## tetragonal YNi4As2 (space group P4_2/mnm, #136), neutral As vacancy, 28 atoms/cell
HSE06 results
density of states within about 0.4 eV of the Fermi level: 0.497 states/eV per atom

## orthorhombic Y6RhZn5 (space group Cmmm, #65), (010) slab, 14.8 Å thick film
HISS results
work function: 3.62 eV

## InAl3P2Sb2 (space group R3m), (11-20) surface, 10.5 Å film
LDA results
electron affinity: 4.53 eV

## InGaP2 (space group Cm), neutral Ga vacancy (site 2 of 2), 32-atom cell
r2SCAN results
mean outward shift of the defect site's first shell of neighbours: -0.125 Å
largest shift of a host atom: 0.198 Å

## HfNbMn2 (space group Fm-3m), (110) surface, 6.5 Å film
r2SCAN results
net moment: 0.82 μB per atom

## monoclinic WCr5 (space group C2/m, #12)
HSE12s results
calculated band gap: 0.00 eV

## YZn6Ga2 (space group P4/mmm), neutral Ga-on-Y antisite, 36-atom cell
PBEsol results
density of states within about 0.4 eV of the Fermi level: 0.270 states/eV per atom

## PbGe3 (space group I-42d)
revTPSS results
density of states within about 0.4 eV of the Fermi level: 0.105 states/eV per atom

## FrCuO2 (space group Cmcm), (100) surface, 11.0 Å film
r²SCAN+D4 results
surface energy: 0.26 J/m²

## trigonal Ti3InS6 (space group P-3m1, #164), substitutional Cl impurity at the S site (site 1 of 3), substitution level 1/24
HSE06 results
remark: doubtful: it includes the strain energy of another functional's geometry
substitution energy: 0.02 eV

## trigonal Li2H6PtO6 (space group P-3, #147), freestanding sheet, 1 layer thick
HSE06+D3 results
electron affinity: 0.94 eV

## monoclinic Ta3TiC3Si (space group Cm, #8), neutral Ta vacancy (site 3 of 3), 24 atoms/cell
PBEsol results
density of states within about 0.4 eV of the Fermi level: 0.321 states/eV per atom

## YAlO2S (space group P4mm)
PBEsol results
shear modulus (Hill average): 68.55 GPa
Young's modulus (Hill average): 173.9 GPa
elastic constant C11: 247.8 GPa
elastic constant C12: 111.0 GPa

## ZrTi2NiSi4 (space group Pm), neutral Ni vacancy, 32-atom cell
r²SCAN+rVV10 results
density of states within about 0.4 eV of the Fermi level: 0.507 states/eV per atom

## Cs2O8IBr (space group I-4m2)
HSE06+BSE results
binding energy of the lowest direct exciton: 3.243 eV
energy of the lowest bright exciton: 2.984 eV

## trigonal GaBAs2 (space group P3m1, #156), (11-20) slab, 3.7 Å thick film
PET-OMat-S+D3(BJ) (machine-learned potential) results
surface energy: 0.61 J/m²